reaction Rh(C2H4)2(acac)* → Rh(C2H4)(acac)* + C2H4* on Rh(111) precovered with 5.1 C2H5 per nm², 1.57 nm² cell, acac: acetylacetonate
functional: rev-vdW-DF2
remark: this method missed its lab check on clean surfaces' barriers; the barrier may be too high, as the path starts above the reactants' lowest state; no saddle, and the path may rise further
peak energy of the proposed reaction pathway with respect to the adsorbed reactant: 1.43 eV
E_max of the proposed path vs. gas-phase reactant: 0.73 eV

pseudomorphic Si0.5Ge0.5 on Si(001), Si atom (bonded to 4 Si at 2.35 to 2.62 Å; 2.1 Å from the defect's centre; 0.7 Å into the Si from the interface) at a Si vacancy (charge -2; 2.0 Å into the Si from the interface) in a stack
functional: HSE06
remark: one small model of the interface
IAO atomic charge of silicon in the electronic ground state: -0.09 e

rutile TiO₂, substitutional Os on the Ti site (OsTi), total magnetization (μB): 3 for q = +1, 2 for q = 0
functional: HISS
remark: depends on the cell's size; such values missed their lab check
E(q = +1, R_eq of q = 0) − E(q = +1, R_eq of q = +1): 0.96 eV
Huang–Rhys factor for lattice relaxation after the charge-state change 0 → +1, evaluated in charge state +1: 14
effective phonon energy ħΩ in charge state +1, along the +1/0 configuration coordinate: 59 meV
E(q = 0, R_eq of q = +1) − E(q = 0, R_eq of q = 0): 0.93 eV
Huang–Rhys factor for lattice relaxation after the charge-state change +1 → 0, evaluated in charge state 0: 15
effective phonon energy ħΩ in charge state 0, along the +1/0 configuration coordinate: 57 meV

Ni3Si (space group Pm-3m), Pd migration by the vacancy mechanism, on Ni's site, paired with a vacancy of Ni, rich limits set by the pure elements or spontaneous vacancies, ignoring other compounds
functional: PBEsol on r²SCAN geometries
remark: the same calculation in r2SCAN missed its lab check; an upper bound; diffusion in real samples may be far faster
diffusion activation energy at the equilibrium vacancy concentration under Ni-rich conditions: 2.75 eV
diffusion activation energy at the equilibrium vacancy concentration under Si-rich conditions: 2.04 eV

TaBr₅ adsorbed on the Al-terminated Al₃Ta(110) surface precovered with 17.2 Al atoms/nm², in-plane cell area 1.4 nm²
functional: r²SCAN+rVV10//rev-vdW-DF2
remark: the same calculation in rev-vdW-DF2 missed its lab check on clean surfaces
adsorbate binding energy (negative = attractive): -1.20 eV
coverage-induced change in adsorption energy from the clean surface (positive if weaker): 1.44 eV

amorphous 2:1:3 indium-gallium-zinc oxide, O atom (neighbours Zn at 1.95 Å (which has 4 O), Zn at 1.96 Å (4 O), Zn at 1.96 Å (4 O), In at 2.39 Å (6 O)), non-defective cell, melt-quench realization 3, spectrum broadened by 1 eV, photon energies calibrated using the experimental ZnO peak
functional: r²SCAN with a full core hole
remark: such values missed their lab check; a learned potential made the glass
O K-edge absorption onset at a cross section of 0.25 Mb: 531.70 eV
center of gravity of the O K-edge absorption from 528 to 548 eV: 538.48 eV
photon energy of the 1st of 4 absorption maxima at the oxygen K edge: 533.5 eV
O K-edge NEXAFS peak energy (2nd peak out of 4): 534.9 eV
E_peak (O K-edge absorption, peak 3 of 4): 537.7 eV
oxygen K-edge absorption peak energy (4th of 4 peaks): 545.9 eV

monoclinic HfO₂ (space group P2₁/c), pair made of substitutional Y on the Hf site and substitutional Si on the Hf site (YHf–SiHf), charge 0, spin 1/2, about C1 symmetry, nucleus: O with 3 Hf at 2.05 to 2.13 Å, 2.72 Å from the atom with the most spin
functional: HSE06
remark: a lower, rearranged state exists
p-projected spin magnetization within the atom's PAW sphere: 0.013 electrons

MgO, substitutional Cr on the Mg site (CrMg), charge 0, spin 2, about D4h symmetry, nucleus: Cr with 6 O at 2.07 to 2.20 Å, part of the defect and with the most spin
functional: DD-PBE0 on HSE06 geometries
remark: transition-metal guests' couplings missed their lab check; the orbital term is left out, and may be large
isotropic ⁵³Cr hyperfine coupling constant: 34.4 MHz
⁵³Cr dipolar hyperfine coupling A_dip (A∥ = A_iso + 2A_dip): 7.06 MHz